Calculated properties

The point defect Sc<sub>Si</sub> in 4H-SiC (4H polytype, quasi-cubic (k) Si site, charge -1, no free-carrier scattering, 1e20 defects/cm³, averaged over directions) was studied in PBEsol (partly with r²SCAN force constants) + T-matrix and Boltzmann transport (remark: the same calculation in r2SCAN missed its lab check on dopants that give free carriers; the defect's scattering is probably a little low; from a small supercell, whose images affect the defect strongly), where its lattice thermal conductivity at 300 K with defect scattering from force-constant changes only equals 230 W m⁻¹ K⁻¹.